Simulation summary

HISS run on Cs3La3S3Te2Se [Cm, #8] finished: transverse wave speed cT in a polycrystalline solid = 2.016 km/s, θD^el = 201.2 K
PBEsol run on Zr3CoNi2Zn3 [P-62m] finished: transverse wave speed cT in a polycrystalline solid = 2.334 km/s, θD^el = 317.3 K
PBEsol run on ordered SrSn2Sb1.5As0.5 [Cm, #8] finished: transverse wave speed cT in a polycrystalline solid = 2.166 km/s, θD^el = 228.8 K
PBEsol run on Cd2Sn2As2BiSb [C2] finished: transverse wave speed cT in a polycrystalline solid = 1.697 km/s, θD^el = 179.0 K
PET-OMAD-S+D3(BJ) (machine-learned potential) run on MgZn2AsClI2 [Pm] finished: transverse wave speed cT in a polycrystalline solid = 1.658 km/s, θD^el = 182.9 K
PBEsol run on CaMgC3 [Pmn21, #31] finished: transverse wave speed cT in a polycrystalline solid = 3.428 km/s, θD^el = 471.3 K
PBEsol run on Li2CdSnTe2Se2 [Fmm2, #42] finished: transverse wave speed cT in a polycrystalline solid = 1.535 km/s, θD^el = 167.8 K
PBEsol run on In4N2AsSb [Pmm2] finished: transverse wave speed cT in a polycrystalline solid = 1.796 km/s, θD^el = 214.3 K
PET-MAD-S 1.6 (machine-learned potential) run on ordered SrScIn0.25Ga0.75 [I4mm, #107] finished: transverse wave speed cT in a polycrystalline solid = 2.459 km/s, θD^el = 264.3 K
PET-OMat-S (machine-learned potential) run on Si4Ge2SnC [Cm, #8] finished: transverse wave speed cT in a polycrystalline solid = 2.869 km/s, θD^el = 346.7 K
PBEsol run on Cs3Rb3Cl2Br4 [C2, #5] finished: transverse wave speed cT in a polycrystalline solid = 1.369 km/s, θD^el = 131.5 K
PBEsol run on In3AlPNSb2 [Pm] finished: transverse wave speed cT in a polycrystalline solid = 2.141 km/s, θD^el = 245.4 K